{"compound": "cubic B3N6NaPb4", "space_group": "Im-3m", "method": "HSE06", "computed energy band gap [eV]": 0.0}
{"compound": "Sc2Ni5Cu5", "space_group": "Pmmm", "system": "Hf substituting for Sc (next to 10 Cu and 8 Ni), 1 in 4", "method": "r²SCAN+SOC", "energy of substitution [eV]": 0.4}